ordered Cs0.5K0.5GaBr4 (R-3) was studied in r2SCAN+rVV10, where its shortest Ga–Br bond length equals 2.33 Å, its shortest K–Br bond length equals 3.27 Å and its shortest Cs–Br bond length equals 3.75 Å.